Calculated properties

RuRhCoAl3 (P3m1) was studied in DFT (PBEsol), where its bulk modulus equals 209 GPa.

Within DFT (PBEsol), SnCo$_{4}$Sc$_{5}$ (P4/mmm) is found to have a bulk modulus of 111 GPa.

Within PET-MAD-S 1.6 (machine-learned potential), K3ScH5F (P1) is found to have a bulk modulus of 21 GPa.

Within DFT (PBEsol), Zn$_{3}$Zr$_{2}$ (Fdd2) is found to have a bulk modulus of 116 GPa.

In$_{4}$Ti$_{2}$Ca (I4/mmm) was studied in hybrid DFT (HSE06), where its bulk modulus equals 75 GPa.

Within DFT (PBEsol), Cd$_{2}$Mg$_{2}$Se$_{3}$Te (R3m) is found to have a bulk modulus of 46 GPa.

MoW$_{2}$Ta$_{3}$ (P4/mmm) was studied in DFT (PBEsol), where its bulk modulus equals 259 GPa.

Hg$_{2}$Cd$_{3}$ZnS$_{6}$ (P1) was studied in DFT (r2SCAN), where its bulk modulus equals 62 GPa.

CdAl4SbAs2PSe (Pm) was studied in PET-OMAD-S (machine-learned potential), where its bulk modulus equals 62 GPa.

Within MACE-MPA-0+D3(BJ) (machine-learned potential), CaOBr (C2/m) is found to have a bulk modulus of 21 GPa.

Nb was studied in DFT (PBEsol), where its bulk modulus equals 184 GPa. As measured, it has a bulk modulus of 170.2 GPa (298 K, isothermal).

Within PET-MAD-S 1.6 (machine-learned potential), Cd$_{6}$SrRa$_{2}$As$_{6}$ (P-31m) is found to have a bulk modulus of 48 GPa.

Within DFT (PBEsol), Ti$_{4}$C$_{2}$AsP (P-6m2) is found to have a bulk modulus of 189 GPa.

Within PET-OMat-S (machine-learned potential), Ni$_{8}$Co$_{4}$FeMn (Cm) is found to have a bulk modulus of 159 GPa.

Ti$_{2}$SiAsTe$_{2}$ (P-4m2) was studied in rVV10, where its bulk modulus equals 49 GPa.

BiBaLiI$_{3}$Cl$_{3}$ (P1) was studied in DFT (r2SCAN), where its bulk modulus equals 21 GPa.

Within MACE-MPA-0 (machine-learned potential), PdSe$_{2}$ (Pa-3) is found to have a bulk modulus of 68 GPa.

Within SevenNet-0+D3(BJ) (machine-learned potential), OsMgO$_{4}$ (Cmmm) is found to have a bulk modulus of 135 GPa.

ZrSrAs$_{2}$O$_{8}$ (C2/m) was studied in SevenNet-l3i5+D3(BJ) (machine-learned potential), where its bulk modulus equals 52 GPa.

Co$_{2}$TaTi (P4/mmm) was studied in EAM (force field), where its bulk modulus equals 145 GPa.

Sc$_{6}$SiSe$_{3}$S$_{2}$ (C2/m) was studied in PET-OMAD-S (machine-learned potential), where its bulk modulus equals 87 GPa.

Ag$_{2}$Cu$_{2}$Pd$_{7}$Ni (P1) was studied in EAM (force field), where its bulk modulus equals 167 GPa.

HgCd$_{5}$Te$_{6}$ (C2) was studied in Stillinger-Weber (force field), where its bulk modulus equals 43 GPa.

Within PET-OMat-S+D3(BJ) (machine-learned potential), AgYSrSSe$_{2}$ (Cmcm) is found to have a bulk modulus of 55 GPa.